- C16H15NO3S (P-1): r2SCAN+rVV10 volume per atom 9 Å^3/atom
- CdCl6Cs2Cu (I4/mmm): r2SCAN+U+rVV10 largest on-site spin moment (sphere-integrated) 0.57 Bohr magnetons
- MgZnTe2 (Pmn21): r2SCAN+rVV10 K/μ 2.51, longitudinal wave velocity 3.82 km/s, vt 1.95 km/s, mean acoustic wave velocity 2.18 km/s, Debye temperature 208 K, minimum phonon thermal conductivity 0.44 W/mK
- Ag2S6TeV3 (Amm2): r2SCAN L* 70, CIE a* 1, b* 5, C* 6
- Mo4Ta3W (P4/mmm): r2SCAN intensity reflection coefficient at 450 nm 52 %, intensity reflection coefficient at 550 nm 51 %, intensity reflection coefficient at 633 nm 56 %, intensity reflection coefficient at 650 nm 58 %
- AgBa6Ir (P-31c): r2SCAN μ0M 0.016 T, electron spin polarisation at εF -7 %
- Ag2MnO6Te (R3): r2SCAN+U effective density of states in the valence band at 300 K 7.9e+20 cm^-3, ΔE to next VB (same spin) 0.00 eV, separation of the valence-band edges of the two spin channels 0.05 eV
- CuLa4Rh3 (Pmm2): r2SCAN shear elastic modulus 15.2 GPa, Young's modulus 42.6 GPa, Poisson's ratio ν 0.40, density ρ 8.04 g/cc, B 69.8 GPa, AU 1.8
- Cu4In8La (I4/mmm): r2SCAN absolute value of the nuclear quadrupole coupling constant of copper 7.92 MHz, highest Cu NQR frequency 4.17 MHz
- HfAu6Zn6 (P6/mmm): r2SCAN formation enthalpy -0.3 eV atom⁻¹
- CuNiO4Pd (Imma): r2SCAN+U minimum copper–oxygen bond distance d_min 1.89 Å, minimum palladium–oxygen bond distance d_min 2.00 Å, minimum nickel–oxygen bond distance d_min 2.03 Å
- AlPt2Sr2 (Immm): r2SCAN number of electrons in occupied 5d states per Pt atom 9.3, centre of gravity of the occupied Pt 5d states with respect to the Fermi energy -3.31 eV, number of electrons in occupied 3p states per Al atom 2.5, centre of gravity of the occupied Al 3p states with respect to the Fermi energy -2.86 eV
- Ba4CuO12Re2 (C2/m): r2SCAN shifted to the HSE06 gap n(0) 2.22, high-frequency dielectric constant 4.94, refractive index at a wavelength of 589 nm 2.31, optical birefringence (λ → ∞) 0.074, birefringence at 589 nm 0.093, Abbe's number 19
- HPbS (P2_1/c): r2SCAN+rVV10 hole DOS mass mdh 1.5 m0, effective density of states in the valence band at 300 K 4.8e+19 cm^-3, energy separation between the two highest valence bands 0.08 eV
- Au6Cu2Pd (C2/m): r2SCAN formation enthalpy -0.1 eV atom⁻¹
- AsLaP4 (P2_1/m): r2SCAN K/μ 1.97, longitudinal wave velocity 4.96 km/s, vt 2.73 km/s, mean acoustic wave velocity 3.04 km/s, Debye temperature 318 K, minimum phonon thermal conductivity 0.71 W/mK
- F8Hg2Ir (C2/m): r2SCAN electron effective mass me* at 17° to [10−1] 20 m0, electron effective mass me* at 23° to [101] 26 m0, electron m* (∥ b) 44 m0
- FeGeNb (Pnma): r2SCAN number of electrons in occupied 4d states per Nb atom 4.4, centre of gravity of the occupied Nb 4d states with respect to the Fermi energy -2.65 eV, number of electrons in occupied 3d states per Fe atom 6.7, centre of gravity of the occupied Fe 3d states with respect to the Fermi energy -2.93 eV, number of electrons in occupied 4s states per Ge atom 1.3, centre of gravity of the occupied Ge 4s states with respect to the Fermi energy -10.02 eV
- Au5Ga2LaSn (P4/mmm): r2SCAN minimum Ga–Ga interatomic distance 2.50 Å, minimum gold–gallium bond distance d_min 2.57 Å, minimum Au–Au interatomic distance 2.98 Å, minimum gold–tin bond distance d_min 2.98 Å, minimum lanthanum–gold bond distance d_min 3.35 Å
- Al2RhTa (P4/mmm): r2SCAN mean interband ε″ (800–2500 nm) 32
- Ga3Ni4Y2 (Cmce): r2SCAN formation enthalpy -0.5 eV atom⁻¹
- As2Ba6SSe (P2_1/c): r2SCAN+rVV10 energy above the hull (EAH) 90 meV/atom, cohesive energy (E_coh) 4.10 eV atom⁻¹, density ρ 4.63 g/cc
- Sr2LaBiO6 (P21/c): r2SCAN effective mass of holes along c* 1.4 m0, mh* along b 4.8 m0, effective mass of holes in the a direction 5.3 m0
- AsGeTa (P4/nmm): r2SCAN σ_abs/V for a small spherical nanoparticle in water at λ = 400–700 nm 6.9 μm²/μm³, σ_abs/V for a small spherical nanoparticle in water at λ = 700–1350 nm 3.2 μm²/μm³
- RbPmTe4 (P4/nbm): r2SCAN+rVV10 (remark: 4f levels left out) energy above the hull (EAH) 0.0 meV/atom, density ρ 5.70 g/cc, E_form (SOC) -1.131 eV atom⁻¹
- FeO4VZn (C2/m): r2SCAN+U number of electrons in occupied 3d states per Zn atom 9.9, occupied Zn 3d band center relative to the valence band maximum -6.01 eV, number of electrons in occupied 3d states per Fe atom 5.7, occupied Fe 3d band center relative to the valence band maximum -6.97 eV, number of electrons in occupied 3d states per V atom 3.1, occupied V 3d band center relative to the valence band maximum -2.57 eV
- LaRhSe (P3m1): r2SCAN real part of the dielectric function at 633 nm 11, imaginary permittivity ε″ at 633 nm 16
- Sc6SbP3S2 (C2/m): r2SCAN minimum scandium–phosphorus bond distance d_min 2.57 Å, minimum scandium–sulfur bond distance d_min 2.66 Å, minimum scandium–antimony bond distance d_min 2.81 Å
- Al2Au3La (Cmcm): r2SCAN N(EF) 0.43 per eV per atom
- Ag2In2Sr (I4/mmm): r2SCAN imaginary part of the interband dielectric function at 3 eV 7.5, imaginary part of the interband dielectric function at 5 eV 4.4
- Ce3Y2ThN6 (C2/m): HSE06 calculated energy gap 0.0 eV
- CaCoP (P2_13): r2SCAN σ_abs/V for a small spherical nanoparticle in water at λ = 400–700 nm 28 μm²/μm³, σ_abs/V for a small spherical nanoparticle in water at λ = 700–1350 nm 6.1 μm²/μm³